Formula; Symmetry; Case; Method; Remark; Result
single Ru adatom on free-standing pristine monolayer h-BN under 4% biaxial tensile strain; -; at the transition state for passing through; r²SCAN+rVV10; -; "distance from the sheet's mid-plane 0.00 Å; Bader charge of Ru 0.28 e; Hirshfeld moment of Ru 1.48 μB; net spin moment 2 μB; shortest Ru-B distance 1.90 Å; shortest Ru-N distance 1.95 Å"
gas-phase insertion pathway from AlH(CH₃)₂ + SiCl₂ to AlH(SiCl₂CH₃)(CH₃); -; -; CCSD(T)//ωB97X-D3(BJ); -; reaction enthalpy at 298 K -152.1 kJ/mol
iridium; Fm3̄m, #225; unsupported (111) film with a thickness of 3.11 nm, made, 14 atomic layers, 300 K, current along [1-21]; RPBE on rescaled r²SCAN geometries; not checked against measurements; "ballistic conductance per width 67.3 G₀/nm; ballistic conductance per cross-sectional area 1.66 ×10¹⁵ S/m²; ratio to the bulk's ballistic conductance per area 0.840; ratio to the bulk's conductivity (at the same constant relaxation time) 0.732"
thermal ALD of Ru on Ru(10-15) from Ru(dmbd)(CO)3, then HCOOH; -; doses: 10 Pa for 2 s then 100 Pa for 10 s, with 5 s purges, dmbd: 2,3-dimethylbutadiene; a mean-field microkinetic model on RPBE//rev-vdW-DF2 (worse than guessing on published processes); "this model missed its lab check; every site acts as a step edge in the model; the model has no sink for the precursor's carbon, so any that stays limits growth; no sign that the precursor is stable; near this end, growth that counts as self-limited may still rise with the dose"; highest temperature of the ALD window (scanned from 50 to 400 °C) 400 °C
amorphous oxide with a metal composition of In:Ga:Zn = 2:1:2; -; "O atom (bonded to 3 In and 1 Zn; 3.08 Å from the defect) at an O vacancy (charge +2; the missing O was bonded to 2 In and 1 Zn; nearest metals In at 2.3 Å, In at 2.4 Å, Zn at 2.8 Å, In at 2.8 Å and In at 3.1 Å)"; LAK on r²SCAN geometries; "such values missed their lab check; a learned potential made the glass; the sign means little, as η is near 1"; quadrupole coupling C_Q of ¹⁷O -1.88 MHz
unsupported 8-cation-layer HfO₂ (011) slab cleaved from the monoclinic P21/c phase; -; with 1 × (O replaced by 2 Cl) on each face per 37 Å² cell; r²SCAN+rVV10; not checked against measurements; "effective coordination number in cation layer 1 (counted from the surface, mean of both faces) 5.7; effective coordination number in cation layer 2 (counted from the surface, mean of both faces) 6.4; effective coordination number in cation layer 3 (counted from the surface, mean of both faces) 6.8; effective coordination number in cation layer 4 (counted from the surface, mean of both faces) 6.7"
180° wall between polar domains on the (213̄0) plane of wurtzite AlN; -; an IDB* with a kink every 2½ cells, whose step moves those kinks, at +4% biaxial strain across the polar axis; HSE06 on r²SCAN+rVV10 geometries; "not checked against measurements; small changes of the gap are unreliable"; "calculated band gap (of a single domain, on the supercell's k-mesh) 4.79 eV; calculated band gap (with the walls, on the supercell's k-mesh) 4.70 eV; valence band edge relative to a single domain's 0.07 eV; conduction band edge relative to a single domain's -0.03 eV"
methylated amorphous SiO₂ with 2.8 × 10¹⁴ Si-CH₃/cm² and 1.4 × 10¹⁴ OH/cm² (SiOCH model); -; reaction O-H* + AlH3(NMe3) → O-AlH2(NMe3)* + H2 (AlH3(NMe3) = trihydrido(trimethylamine)aluminium), 1.45 nm² cell, gas at 10 Pa; transition-state theory on ωB97M-V//r²SCAN+rVV10; "r2SCAN+rVV10 missed its lab check on sticking probabilities; one patch of a glass that a learned potential made; the slab may have a lower form"; "Arrhenius activation energy of the reaction from the adsorbed state (250 °C) 0.51 eV; log10 of the rate constant of the reaction from the adsorbed state in s⁻¹ (250 °C) 6.8; log10 of the reverse rate constant in s⁻¹ (250 °C) -7.2; log10 of the reaction probability per collision (250 °C) -3.1"
a-In-Ga-Zn-O (In:Ga:Zn = 1:1:2) containing an H_i defect; -; Fermi level at the conduction band minimum, against ½H2; HSE; "a learned potential made the glass; not checked against measurements"; "standard deviation over samples of the formation energy at the most stable site (charge +1) 0.15 eV; standard deviation over samples of the formation energy at the most stable site (charge -1, counting only the hydride at -1) 0.21 eV"
aqueous cleavage of the Hf-O bond of Hf(OH)3-OZr(OH)3 (a cluster model of doped or mixed HfO2) by acid hydrolysis with H3O⁺; -; 3 further explicit waters, etchant at 1 mol/L, hydrolysis; ωB97M-V/SMD//B3LYP-D4; "this method missed its lab check; the change with temperature is unreliable; the metal has fewer neighbors than in many solids, so may react far more easily than its film; the metal may hold too few waters; ωB97M-V's barriers on metals are below measured ones; forms with a further bridge, which can be much lower, were left out"; "Gibbs energy barrier at 80 °C (largest rise from the reactants or any minimum reached first) 61.0 kJ/mol; log10 of the Eyring rate per bond in s⁻¹ (80 °C, 1 mol/L of etchant) 3.8; Gibbs energy barrier at 160 °C (largest rise from the reactants or any minimum reached first) 62.7 kJ/mol; log10 of the Eyring rate per bond in s⁻¹ (160 °C, 1 mol/L of etchant) 5.4"
amorphous In-Ga-Zn oxide (In:Ga:Zn = 1:3:2); -; "O atom (bonded to 1 In, 1 Ga and 2 Zn; 2.91 Å from the defect) at interstitial H (charge -1; as a hydroxyl; nearest metals Ga at 2.4 Å, Zn at 2.7 Å, Ga at 2.9 Å, In at 3.1 Å and In at 3.2 Å)"; LAK on r²SCAN geometries; "such values missed their lab check; a learned potential made the glass; metals trap two of the electrons, and in HSE06 such forms are almost never as stable as charge +1; includes a lasting rearrangement of the glass"; quadrupole coupling C_Q of ¹⁷O -2.36 MHz
amorphous GaZnO_x (Ga/Zn = 2/1); -; "Ga atom (bonded to 5 O; 3.18 Å from the defect) at an O vacancy (charge 0; the missing O was bonded to 2 Ga and 1 Zn; nearest metals Ga at 1.5 Å, Ga at 1.7 Å, Zn at 2.2 Å, Ga at 3.2 Å and Ga at 3.3 Å)"; LAK on r²SCAN geometries; "such values missed their lab check; a learned potential made the glass"; quadrupole coupling C_Q of ⁷¹Ga 14.1 MHz